Simulation summary

Al(PH3) + Cl⁺ dissociation channel of isolated AlCl(PH3)⁺ by ωB97M-V//ωB97X-D3(BJ) (remark: not checked against measurements) => dissociation energy at 0 K 10.40 eV
the gas-phase dissociation TiCl3(OCH2CF3)⁻ → TiCl3⁻ + OCH2CF3 by ωB97M-V//ωB97X-D3(BJ) (remark: not checked against measurements) => dissociation energy at 0 K 4.44 eV
HfF(NH2)⁻(g) → Hf(NH2)(g) + F⁻(g) by ωB97M-V//ωB97X-D3(BJ) (remark: not checked against measurements) => dissociation energy at 0 K 3.85 eV
gas-phase dissociation SnEt3Cl⁻ → SnEt3⁻ + Cl by ωB97M-V//ωB97X-D3(BJ) (remark: not checked against measurements) => dissociation energy at 0 K 2.88 eV